Simulation summary

Calculations on nitrogen substituting for oxygen together with added hydrogen near the amorphous Al2O3/amorphous InGaZn4O7 interface (2.2 Å into the amorphous InGaZn4O7 from interface 1) with r2SCAN meta-GGA (remark: one site in one model; a metastable level in HSE06; the glass itself may hold the carrier; the passivant doesn't stay bonded at the defect; its depth differs with its charge; the same calculation in HSE06 missed its lab check) yield a trap energy E_T − E_V for the +2/+1 transition, with respect to the a-InGaZn4O7 valence band of 0.00 eV and a trap energy E_T − E_V for the +1/0 transition, with respect to the a-InGaZn4O7 valence band of 0.52 eV.
Calculations on substitutional Zn on an Hf site near the amorphous HfO2/amorphous InGaZn4O7 interface (5.9 Å into the amorphous HfO2 from interface 1, at a site bonded to 6 O) with TASK (remark: one site in one model; includes a wider rearrangement of the stack; involves a charge at which the stack's own anions bond to each other; not converged with the cell's size; the same calculation in HSE06 missed its lab check) yield a trap energy E_T − E_V for the 0/-2 transition, with respect to the a-InGaZn4O7 valence band of 0.86 eV.